| compound | space group | method | formation energy per atom [eV per atom] | experiment |
|---|---|---|---|---|
| CdInO$_2$ | R-3m, No. 166 | DFT (r2SCAN) | -1.3 | - |
| K$_2$Cd$_3$Te$_4$ | Pnma, No. 62 | r²SCAN+rVV10 | -0.8 | - |
| CsTi$_3$W$_4$Si$_{14}$N$_{28}$ | P-6, No. 174 | DFT (r2SCAN) | -1.2 | - |
| CuNbO$_3$ | R3c, No. 161 | r²SCAN+U | -2.2 | - |
| RbFe(SeO3)2 | R-3 | r²SCAN+U+rVV10 | -1.3 | - |
| Nb6Hg2Zn | I4/mmm | DFT (PBEsol) | 0.0 | - |
| rock-salt thorium mononitride | - | DFT (r2SCAN) | -1.7 | formation enthalpy -378.7 kJ/mol (cubic, 298 K) |
| TiNbN$_2$ | P4/mmm, No. 123 | DFT (r2SCAN) | -1.5 | - |
| Sc$_{23}$Ga$_7$Sn$_2$O$_{48}$ | P1, No. 1 | hybrid DFT (HSE06) | -3.2 | - |
| ordered TiGe$_{0.5}$Si$_{0.5}$ | P2$_1$/m, No. 11 | DFT (r2SCAN) | -0.7 | - |
| Hf6Pd4Pt3Ge4As3 | R3 | DFT (r2SCAN) | -0.8 | - |
| NaCu$_2$AsS$_4$ | I-42m, No. 121 | HSE06+D3 | -0.5 | - |
| MgB2C2 | R-3c | DFT (r2SCAN) | -0.2 | - |
| CsSc$_{18}$C$_9$ | P-31m, No. 162 | DFT (PBEsol) | -0.4 | - |
| Ca$_2$Mg$_2$ZrSi$_3$O$_{12}$ | I4$_1$/acd, No. 142 | DFT (r2SCAN) | -3.3 | - |
| PbSi$_2$O$_6$ | P-31m, No. 162 | r²SCAN+rVV10 | -2.3 | - |
| KCdAs | P4/nmm, No. 129 | r²SCAN+rVV10 | -0.6 | - |
| Er$_6$Ni$_5$Si$_5$I | P-6m2, No. 187 | DFT (r2SCAN) | -0.9 | - |
| Y$_3$PuGe$_3$ | C2, No. 5 | DFT (r2SCAN) | -0.9 | - |
| NaSnP | P3m1, No. 156 | r²SCAN+rVV10 | -0.4 | - |
| Y$_3$AgSiSe$_7$ | P6$_3$, No. 173 | r²SCAN+rVV10 | -1.5 | - |
| V2Mo3O12 | P1 | r²SCAN+U | -2.1 | - |
| KTi13Ta3C11O8 | P3m1 | DFT (r2SCAN) | -1.7 | - |
| TlCu$_{12}$In$_6$Al$_5$S$_{24}$ | C2, No. 5 | r²SCANh | -0.8 | - |
| calcium magnesium carbonate (CaMg(CO$_3$)$_2$) | Pnnm, No. 58 | DFT (r2SCAN) | -2.2 | CaMg(CO3)2 (R-3): formation enthalpy -2326.3 kJ/mol (298.15 K) |
| Ce2OsIr3 | R-3m | DFT (r2SCAN) | -0.7 | - |
| BaLaGaHfO$_6$ | R3, No. 146 | DFT (r2SCAN) | -3.2 | - |
| ordered Sr$_{0.5}$Ca$_{0.5}$Sn$_3$ | R-3m, No. 166 | DFT (r2SCAN) | -0.4 | - |
| RbZnSb | P4/nmm, No. 129 | r²SCAN+rVV10 | -0.4 | - |
| RbIr4Al3Sb | P4/nmm | r²SCAN+rVV10 | -0.8 | - |
| Sc$_3$Bi$_2$I$_2$ | R-3m, No. 166 | r²SCAN+D4 | -1.1 | - |
| MgNiSiO4 | Imma | hybrid DFT (HSE06) | -2.5 | - |